Computed values

Ge vacancy near the interface of SiO2 on relaxed Si0.75Ge0.25(001), depth in Si0.75Ge0.25 = 7.9 Å relative to interface 1, first-shell neighbours 1×Ge, 3×Si; r2SCAN meta-GGA (remark: one site in one model; one charge is only metastable; not converged with the cell's size; the same calculation in HSE06 missed its lab check); transition level above valence band of Si0.75Ge0.25 (-2/-3): 1.09 eV